trigonal CaTiTeO6 (space group P-31c)
functional: DFT (r2SCAN)
formation energy: -2.44 eV per atom